Calculated properties

| Formula | Symmetry | Functional | Magnon velocity from linear response [km/s] |
|---|---|---|---|
| TiRe2O6 | C2/m | r2SCAN linear response | 127.3 |